Computed values

| Formula | Space group | expt. | Method | Formation energy [eV/atom] |
|---|---|---|---|---|
| NaCl-type gadolinium(III) nitride | - | formation enthalpy -331 kJ/mol (rock salt) | DFT-r2SCAN | -1.78 |
| manganese molybdenum oxide (Mn2MoO4) | No. 15 | - | r²SCAN+U+rVV10 | -2.00 |
| titanium chromium boride (TiCrB4) | No. 55 | - | DFT-r2SCAN | -0.59 |
| Mn4AsCl5 | No. 65 | - | r²SCAN+U | -1.23 |
| sodium thallium lutetium fluoride (NaTl2LuF6) | No. 51 | - | DFT-r2SCAN | -3.09 |
| intermetallic Ho3Mg3PdIn2 | No. 189 | - | DFT-r2SCAN | -0.56 |
| diantimony tritelluride (Sb2Te3) | No. 63 | Sb2Te3 (rhombohedral, R-3m): formation enthalpy -56.5 kJ/mol (298 K) | r²SCAN+D4 | 0.04 |
| ScSI | No. 59 | - | DFT-PBE | -1.66 |
| CsTl2Br2Cl | No. 139 | - | DFT-r2SCAN | -1.39 |
| hafnium titanium oxide (HfTi2O6) | No. 162 | - | r²SCANh | -3.49 |
| yttrium trihydroxide (Y(OH)3) | No. 161 | Y(OH)3 (P63/m): formation enthalpy -337.6 kcal/mol (298 K) | DFT-PBE | -1.91 |
| intermetallic Cs2HgSn | No. 63 | - | DFT-r2SCAN | -0.35 |
| magnesium indium telluride (MgIn2Te4) | No. 166 | - | r²SCAN+rVV10 | -0.60 |
| intermetallic TmCu2In | No. 225 | - | DFT-r2SCAN | -0.38 |
| calcium aluminum thorium oxide (CaAl2ThO6) | No. 44 | - | DFT-HSE06 | -3.38 |
| titanium tungsten nitride (TiWN2) | No. 194 | - | DFT-r2SCAN | -1.09 |
| barium lanthanum ruthenium oxide (Ba2LaRuO6) | No. 4 | - | DFT-r2SCAN | -2.55 |
| Li2Fe3Te2O12 | No. 148 | - | r²SCAN+U | -1.48 |
| ThCr2Si2-type BaPd2As2 | - | - | r²SCAN+rVV10 | -0.84 |
| BiHgS2Cl | No. 12 | - | vdW-DF3-opt2 | -0.48 |
| sodium lithium fluoride (NaLi4F5) | No. 12 | - | DFT-HSE06 | -2.98 |
| manganese rhodium iridium antimonide (Mn4Rh4IrSb) | No. 160 | - | r²SCAN+rVV10 | -0.49 |
| SrLaMgReO6 | No. 4 | - | DFT-r2SCAN | -2.85 |
| CsKIBr | No. 12 | - | DFT-PBE | -1.62 |